First-principles data

formula	symmetry	measured	method	result
chalcopyrite zinc tin nitride	-	-	r2SCAN	hole eff. mass (ab plane) 0.99 m₀; hole mass parallel to the c-axis 0.99 m₀
RbCuGa2Cl8	#147	-	r²SCAN+rVV10	hole eff. mass (ab plane) 37 m₀; hole mass parallel to the c-axis 27 m₀
C16H14Br2N2	#14	-	r²SCAN+rVV10	effective hole mass along a direction tilted 3° from the c axis 1.4 m₀; hole mass along the b-axis 2.7 m₀; hole effective mass m_h* at 3° from the (100) normal 29 m₀
iron orthotitanate	#4	-	r²SCAN+U	[101] hole mass 36 m₀
K4La3UTe8	#166	-	r²SCAN+rVV10	hole eff. mass (ab plane) 14 m₀
Ca2Mn2Si4O11(OH)4·2H2O	#5	-	r²SCAN+U	hole mass along the b-axis 1.2 m₀; m_h* along a 2.6 m₀
RbCrP2Se5S2	#5	-	r²SCAN+rVV10	effective mass of holes in a direction inclined at 2° to [101] 0.62 m₀; effective mass of holes in a direction inclined at 19° to [10−1] 11 m₀
vanadium dioxyfluoride	#9	-	r2SCAN	hole effective mass m_h* at 18° from the (100) normal 1.9 m₀; effective hole mass along a direction tilted 18° from the c axis 4.3 m₀; hole mass along the b-axis 6.2 m₀
Ba2AuInO4	P4/mmm	-	r2SCAN	hole eff. mass (ab plane) 0.64 m₀
Li6MnS4	P42/nmc	-	r2SCAN	hole eff. mass (ab plane) 5.7 m₀; hole mass parallel to the c-axis 9.7 m₀
LaNbNi2Sn2	#31	-	r2SCAN	hole mass parallel to the c-axis 0.56 m₀; m_h* along a 1.3 m₀; hole mass along the b-axis 5.4 m₀
C18H14N2O5	#36	-	r²SCAN+rVV10	hole mass along the b-axis 22 m₀
C8H8O3S	#14	-	r²SCAN+rVV10	effective mass of holes in a direction inclined at 12° to [10−1] 18 m₀; hole mass along the b-axis 22 m₀
CsBePaS4	P21/m	-	r²SCAN+rVV10	hole mass along the b-axis 0.24 m₀; m_h* along a 1.4 m₀
Sr2RhH7	#15	-	r2SCAN	effective mass of holes in a direction inclined at 5° to [10−1] 1.8 m₀; effective mass of holes in a direction inclined at 26° to [101] 4.0 m₀; hole mass along the b-axis 17 m₀
Cs4AgI2Cl	#10	-	r²SCAN+rVV10	hole mass along the b-axis 1.4 m₀; effective mass of holes in a direction inclined at 5° to [10−1] 6.7 m₀; effective mass of holes in a direction inclined at 5° to [101] 35 m₀
Rb2Sn2O3	R-3m	-	r2SCAN	hole eff. mass (ab plane) 0.24 m₀; hole mass parallel to the c-axis 0.37 m₀
BaPtSeO6	P312	-	r2SCAN	hole eff. mass (ab plane) 13 m₀; hole mass parallel to the c-axis 7.4 m₀
Rb3K3Se4S2	#189	-	r²SCAN+rVV10	hole eff. mass (ab plane) 4.4 m₀; hole mass parallel to the c-axis 1.1 m₀
potassium ferrate(V)	#62	-	r²SCAN+U	hole mass along the b-axis 1.2 m₀; hole mass parallel to the c-axis 6.0 m₀; m_h* along a 20 m₀
BaMn2FeH8	#147	-	r2SCAN	hole eff. mass (ab plane) 10 m₀; hole mass parallel to the c-axis 10 m₀
MgFe2PdO6	#146	-	r²SCAN+U	hole eff. mass (ab plane) 23 m₀; hole mass parallel to the c-axis 19 m₀
zinc selenide	#160	ZnSe (F-43m): hole mass 0.6 m_e (density-of-states); ZnSe (phase not stated): hole mass 0.6 m_e (300 K, zincblende and wurtzite not distinguished)	r2SCAN	hole eff. mass (ab plane) 0.87 m₀; hole mass parallel to the c-axis 1.2 m₀
Li4SnO4	#63	-	r2SCAN	hole mass parallel to the c-axis 2.9 m₀; m_h* along a 4.1 m₀; hole mass along the b-axis 4.6 m₀